DFT results

r2SCAN+rVV10 predicts that triclinic Al1 Ga1 Mg4 Na2 Te8 (P1, No. 1) has a shear modulus of elasticity of 9 GPa and a Young modulus of 26 GPa. r²SCAN gives triclinic distrontium diborate (P-1, No. 2) a shear modulus of elasticity of 29 GPa and a Young modulus of 76 GPa. r2SCAN+rVV10 gives Cs3Li2CuTe3 (Cmme) a shear modulus of elasticity of 10 GPa and a Young modulus of 26 GPa. r²SCAN gives trigonal Lu2CuGa3 intermetallic (P3m1, No. 156) a shear modulus of elasticity of 64 GPa and a Young modulus of 155 GPa.